Within HSE06 with a spin-orbit shift, a bilayer with BiClTe on top of phosphorene is found to have a calculated lower sheet's gap of 1.554 eV and a calculated upper sheet's gap of 1.337 eV.
Within HSE06 with a spin-orbit shift, a bilayer with GeH on top of BiOBr is found to have a calculated lower sheet's gap of 3.008 eV and a calculated upper sheet's gap of 1.952 eV.
a bilayer with Bi2Te2S on top of MoO3 was studied in HSE06 with a spin-orbit shift (remark: unreliable, as it has next to no gap), where its calculated lower sheet's gap equals 3.037 eV and its calculated upper sheet's gap equals 0.576 eV.
a bilayer with SnS2 on top of Bi2Te2Se was studied in HSE06 with a spin-orbit shift, where its calculated lower sheet's gap equals 0.506 eV and its calculated upper sheet's gap equals 2.457 eV.
Within HSE06 with a spin-orbit shift, BiITe on PtSe2 is found to have a calculated lower sheet's gap of 1.741 eV and a calculated upper sheet's gap of 0.974 eV.
a bilayer with Bi2Te2Se on top of PtO2 was studied in HSE06 with a spin-orbit shift, where its calculated lower sheet's gap equals 3.463 eV and its calculated upper sheet's gap equals 0.506 eV.
Within HSE06 with a spin-orbit shift, a bilayer with Bi2Te2S on top of MoSi2N4 is found to have a calculated lower sheet's gap of 2.396 eV and a calculated upper sheet's gap of 0.576 eV.
a bilayer with HgI2 on top of GeBi2Te4 was studied in HSE06 with a spin-orbit shift, where its calculated lower sheet's gap equals 0.532 eV and its calculated upper sheet's gap equals 2.560 eV.
Within HSE06 with a spin-orbit shift, a bilayer with PbI2 on top of ZrS2 is found to have a calculated lower sheet's gap of 1.981 eV and a calculated upper sheet's gap of 2.450 eV.
Within HSE06 with a spin-orbit shift, a bilayer with ZrNBr on top of BiITe is found to have a calculated lower sheet's gap of 0.974 eV and a calculated upper sheet's gap of 2.579 eV.
Within HSE06 with a spin-orbit shift, a bilayer with BiOI on top of In2Se3-oct is found to have a calculated lower sheet's gap of 1.504 eV and a calculated upper sheet's gap of 1.938 eV.
a bilayer with GaSe on top of BiITe was studied in HSE06 with a spin-orbit shift, where its calculated lower sheet's gap equals 0.974 eV and its calculated upper sheet's gap equals 2.983 eV.
Within HSE06 with a spin-orbit shift, PbI2 on BiClTe is found to have a calculated lower sheet's gap of 1.337 eV and a calculated upper sheet's gap of 2.450 eV.
Within HSE06 with a spin-orbit shift, a bilayer with MoSe2 on top of BiTeBr (remark: unreliable, as it has next to no gap) is found to have a calculated lower sheet's gap of 1.226 eV and a calculated upper sheet's gap of 1.795 eV.
a bilayer with CdI2 on top of BiBrTe was studied in HSE06 with a spin-orbit shift, where its calculated lower sheet's gap equals 1.226 eV and its calculated upper sheet's gap equals 3.116 eV.
a bilayer with MoSe2 on top of BiClTe was studied in HSE06 with a spin-orbit shift, where its calculated lower sheet's gap equals 1.337 eV and its calculated upper sheet's gap equals 1.795 eV.